DFT results

[DFT (PBEsol)] NiAgCu4 (P-3m1), (10-10) surface, 4.5 Å thick layer: density of states within about 0.2 eV of the Fermi level = 0.551 states/eV per atom, spin polarisation near the Fermi level = -27.84 %, largest spin moment on one atom = 0.354 μB
[HISS] Ta5W2 (R-3m), (0001) surface, 13.0 Å thick layer: density of states within about 0.2 eV of the Fermi level = 0.892 states/eV per atom
[hybrid DFT (HSE06)] MgTaNi2 (P4/mmm), (110) surface, 4.3 Å thick layer: density of states within about 0.2 eV of the Fermi level = 0.475 states/eV per atom
[r²SCAN+SOC] Sr2Au (Pnnm), (001) surface, 4.5 Å thick layer: density of states within about 0.2 eV of the Fermi level = 0.815 states/eV per atom
[BEEF-vdW] NiZn13 (C2/m), (110) surface, 12.0 Å thick layer: density of states within about 0.2 eV of the Fermi level = 0.285 states/eV per atom
[MS0] RhAl3 (P6_3/mmc), (11-20) surface, 10.6 Å thick layer: density of states within about 0.2 eV of the Fermi level = 0.296 states/eV per atom
[DFT (r2SCAN)] HfPdCuGa (F-43m), (110) surface, 4.4 Å thick layer: density of states within about 0.2 eV of the Fermi level = 0.592 states/eV per atom
[SOGGA] Y4BiTe3 (I4/mmm): density of states within about 0.2 eV of the Fermi level = 0.525 states/eV per atom